DFT results

Crystal & Case & Theory & Remark & Result \\
\hline
wurtzite AlN with Cr on 8.33% of the cation sites & stress-free, one quasi-random Al44Cr4N48 cell, single domain & HSE06 & the same calculation in r2SCAN+rVV10 missed its lab check & piezoelectric coefficient d$_{33}$ 7.7 pm/V; piezoelectric coefficient d$_{31}$ -2.9 pm/V; piezoelectric coefficient d$_{15}$ -1.9 pm/V; clamped-film piezoelectric coefficient d33,f along c 5.52 pm/V \\
vacancy-compensated Mg-doped wurtzite GaN (Mg on 12.5% of cation sites, vacancies on 4.17% of N sites) & fully relaxed, single Ga$_{42}$Mg$_{6}$N$_{46}$ SQS, single domain & LDA & the same calculation in r2SCAN+rVV10 missed its lab check; the gap is narrow, which makes responses unsure & piezoelectric coefficient d$_{33}$ 4.6 pm/V; piezoelectric coefficient d$_{31}$ -2.2 pm/V; piezoelectric coefficient d$_{15}$ -4.7 pm/V; clamped-film piezoelectric coefficient d33,f along c 3.25 pm/V \\
wurtzite AlN with Mg on 16.7% of the cation sites and Hf on 16.7% of the cation sites & stress-free, one quasi-random Al32Mg8Hf8N48 cell, single domain & r2SCAN+rVV10 & this method missed its lab check & piezoelectric coefficient d$_{33}$ 16.5 pm/V; piezoelectric coefficient d$_{31}$ -6.0 pm/V; piezoelectric coefficient d$_{15}$ -2.8 pm/V; clamped-film piezoelectric coefficient d33,f along c 10.22 pm/V \\
Al$_{0.67}$Sc$_{0.33}$N (wurtzite), Lu content 8.33% of cation sites & fully relaxed, single Al$_{28}$Sc$_{16}$Lu$_{4}$N$_{48}$ SQS, single domain & r2SCAN+rVV10 & this method missed its lab check & piezoelectric coefficient d$_{33}$ 29.5 pm/V; piezoelectric coefficient d$_{31}$ -10.8 pm/V; piezoelectric coefficient d$_{15}$ -2.4 pm/V; clamped-film piezoelectric coefficient d33,f along c 14.03 pm/V \\
wurtzite Ga0.75Sc0.25N with Al on 16.7% of the cation sites & stress-free, one quasi-random Ga28Sc12Al8N48 cell, single domain & r²SCAN & the same calculation in r2SCAN+rVV10 missed its lab check & piezoelectric coefficient d$_{33}$ 9.2 pm/V; piezoelectric coefficient d$_{31}$ -3.6 pm/V; piezoelectric coefficient d$_{15}$ -2.9 pm/V; clamped-film piezoelectric coefficient d33,f along c 5.96 pm/V \\
polar orthorhombic (Pca21) Hf0.75Zr0.25O2 with Ga on 6.25% of the cation sites and compensating vacancies on 1.56% of the O sites & stress-free, one quasi-random Hf23Zr7Ga2O63 cell, single domain, axis 1 the long one and 3 along the polarization as counted from fluorite & r2SCAN+rVV10 & not checked against measurements & piezoelectric coefficient d$_{33}$ -1.6 pm/V; piezoelectric coefficient d$_{31}$ -3.8 pm/V; piezoelectric coefficient d$_{32}$ -2.3 pm/V; piezoelectric coefficient d$_{15}$ -4.2 pm/V; piezoelectric coefficient d$_{24}$ 9.8 pm/V; clamped-film piezoelectric coefficient d33,f along c -3.34 pm/V \\
polar orthorhombic (space group No. 29) Hf$_{0.5}$Zr$_{0.5}$O$_{2}$ co-substituted with Y (6.25% of cation sites) and Gd (6.25% of cation sites) plus compensating O-site vacancies (3.12% of O sites) & zero stress, single Hf$_{14}$Zr$_{14}$Y$_{2}$Gd$_{2}$O$_{62}$ SQS, single domain, axis 1 ∥ long axis, axis 3 ∥ P (fluorite reference) & PBEsol & not checked against measurements & piezoelectric coefficient d$_{33}$ -1.2 pm/V; piezoelectric coefficient d$_{31}$ 3.2 pm/V; piezoelectric coefficient d$_{32}$ -3.7 pm/V; piezoelectric coefficient d$_{15}$ 4.6 pm/V; piezoelectric coefficient d$_{24}$ 11.1 pm/V; clamped-film piezoelectric coefficient d33,f along c -1.59 pm/V \\
Si-doped polar orthorhombic (Pca2_1) HfO$_{2}$ with Si on 6.25% of cation sites, the dopants filling adjacent cation planes normal to the polar phase's c axis in turn & fully relaxed Hf$_{30}$Si$_{2}$O$_{64}$ supercell, single-domain, x_1 along the long axis and x_3 along P, with P referenced to fluorite & PBEsol & not checked against measurements; uncertain, as one strain is very soft & piezoelectric coefficient d$_{33}$ -1.7 pm/V; piezoelectric coefficient d$_{31}$ -5.2 pm/V; piezoelectric coefficient d$_{32}$ -1.0 pm/V; piezoelectric coefficient d$_{15}$ -6.3 pm/V; piezoelectric coefficient d$_{24}$ 7.2 pm/V \\